Compound & Symmetry & System & Theory & Remark & Result \\
\hline
SrThBr6 & Pmma & sheet, 1 layer & HLE17 & - & calculated smallest valence-to-conduction band gap at the same k-point 1.674 eV \\
Co3Ru7 & P-6m2 & - & GAM & doubtful: it includes the strain energy of another functional's geometry & formation energy from the elements 0.14 eV per atom \\